Computed values

| Crystal | Symmetry | Functional | Formation energy [eV per atom] |
|---|---|---|---|
| Cs2AgPbF6 | Fm-3m | SevenNet-l3i5 (machine-learned potential) | -2.25 |